structurally distorted (100)-oriented cubic TaN with a bare surface, N atom (bonded to N, and to Ta of the surface) of intact adsorbed N2, coverage 0.65 per nm²
functional: r2SCAN ΔSCF on r2SCAN+rVV10 geometries
remark: not checked against measurements; the thin slab distorts; the surface is metastable, as it has a lower form; the slab is probably too thin, so it may be 0.4 eV off
core-level N 1s binding-energy shift (relative to N bonded to N in gaseous N2, after adding the adsorbate-free surface's work function): -8.63 eV
initial-state part of the N 1s shift (relative to N bonded to N in gaseous N2, after adding the adsorbate-free surface's work function): -1.92 eV
final-state (screening) part of the N 1s shift (relative to N bonded to N in gaseous N2, after adding the adsorbate-free surface's work function): -6.71 eV

corundum (Al2O3), defect pair of N incorporated on the O sublattice and Y incorporated on the Al sublattice, charge +1, atom: N with 1 O at 1.57 Å, 3 Al at 1.89 to 1.94 Å and 1 Y at 2.19 Å, part of the defect
functional: PBEsol ΔSCF on r2SCAN geometries
remark: such values missed their lab check
core-level N 1s binding-energy shift (relative to N on O's site at charge -1): 4.45 eV